DFT results

Task: estimate the r2SCAN ΔSCF on r2SCAN+rVV10 geometries result for a surface N atom (bonded to 2 H and Si, and to Zr of the adsorbate; donating 2 H bonds to N; 0.8 Å below the adsorbate-free surface's top heavy atom) beside intact adsorbed Zr(NMe2)4 on a-Si3N4 with 4.3 NH2/nm² and 4.3 NH/nm² (areal coverage of 0.86 per square nanometer) (remark: its lab check passed, but had no case like this; one small patch, and a learned potential made the glass; the surface is metastable, as it has a lower form; partly dissociated, with a bond stretched by over 18%; a bond of the surface opens).
Answer: N 1s BE (vs. E_vac of the adsorbate-free surface, one-point calibration to experiment) 402.35 eV, N 1s chemical shift referenced to the substrate's own N 1s line 1.33 eV, initial-state N 1s chemical shift referenced to the substrate signal 0.96 eV and N 1s XPS shift due to final-state effects, measured from the substrate's own peak 0.37 eV

Task: estimate the HSE06 ΔSCF on r2SCAN+rVV10 geometries result for an N atom (in C11H24HfN3; bonded to H, 2 C and Hf; donating an H bond to O) of reacted HfCp(NMe2)3 (turned into C11H24HfN3 (with H from the slab, on O)) on amorphous SiO2 with 4.1 OH groups/nm² (areal coverage of 0.69 per square nanometer) (remark: its lab check passed, but had no case like this; one small patch, and a learned potential made the glass; the surface is metastable, as it has a lower form; other products may be lower).
Answer: N 1s BE (vs. E_vac of the adsorbate-free surface, one-point calibration to experiment) 405.11 eV